Calculated properties

Calculations on SrZrAs2O8 [C2/m, No. 12] with TM yield an average volume per atom of 14.7 A^3/atom. Calculations on the (11-20) surface of SrMg2As2 [P-3m1] (8.8 Å film) with HSE06 yield an average nearest-neighbor distance ⟨dNN⟩ of 2.720 angstrom, a film thickness (nucleus to nucleus) of 6.684 angstrom and a smallest interatomic separation of 2.607 angstrom. With r2SCAN, we obtain for a gold-for-nickel substitution (AuNi) in TiNiAl2 [P3m1, No. 156] (site fraction 1/9) a density of states within about 0.4 eV of the Fermi energy of 0.657 states/eV per atom. Calculations on a mercury-for-gallium substitution (HgGa) in GaAl3PAs3 [Pmm2, No. 25] (site fraction 1/4) with PET-MAD-S 1.6+D3(BJ) (machine-learned potential) yield a ΔE_sub of 1.51 eV. With HISS, we obtain for Nb3Mo2Ru(010) surface [Cmmm, No. 65] (13.5 Å thick film) a calculated E_gap of 0.00 eV. With r2SCAN, we obtain for In substituting for Pd in PtPd3Al3Ge [R3] (1 in 12) a unit-cell edge length a of 7.005 angstrom, a unit-cell edge length c of 8.459 angstrom, an average nearest-neighbor distance at the 13-coordinate dopant site of 2.886 angstrom and a volume change per atom of 2.385 %. With LDA, we obtain for a 2D form of WMoS2Te2 [Pm, No. 6] (1 ML) an ionization potential of 5.22 eV. With r2SCAN, we obtain for Zn3Se2S [I-4m2, No. 119] an average volume per atom of 21.5 A^3/atom. With rVV10, we obtain for Hf4Ni4BiSb3 [Fmm2, No. 42] (remark: doubtful: the average over energy may be far from the value at the Fermi level itself, and can even change the other way) a density of states within about 0.4 eV of the Fermi energy of 0.635 states/eV per atom. With rVV10, we obtain for a 2D form of In2Sb2Se3Te3 [P1, No. 1] (2 ML) a cleavage energy of 0.45 J m⁻². With r2SCAN, we obtain for a phosphorus-for-oxygen substitution (PO) in cubic antiperovskite Ca3GeO [Pm-3m, No. 221] (site fraction 1/8) a ΔE_sub of 6.29 eV. Calculations on a sulfur-for-oxygen substitution (SO) in Zr3Al2O [P4132, No. 213] (site fraction 1/4) with r²SCAN+D3(BJ)-ATM yield a ΔE_sub of 2.45 eV. With optB86b-vdW, we obtain for YRuSi(100) surface [P4/nmm, No. 129] (18.7 Å thick film) (remark: doubtful: it includes the strain energy of another functional's geometry) an E_surf of 1.93 J m⁻². With HISS+SOC, we obtain for Ni2CuS6 [C2/m, No. 12] a calculated E_gap of 0.00 eV. Calculations on Ti5InBi2 [I4/mcm, No. 140] with PBEsol yield a density of states within about 0.4 eV of the Fermi energy of 1.031 states/eV per atom, a modulus of rigidity (Hill average) of 53.79 GPa, a Hill-averaged Young's modulus of 139.3 GPa, an elastic stiffness coefficient c11 of 208.7 GPa, an elastic stiffness coefficient c12 of 94.15 GPa and an elastic stiffness coefficient c13 of 56.76 GPa. With PBEsol, we obtain for a lanthanum-for-ytterbium substitution (LaYb) (site 1 of 3) in Yb7Au3 [P63mc, No. 186] (site fraction 1/28) (remark: doubtful: two programs disagree under PBEsol) a ΔE_sub of 0.37 eV.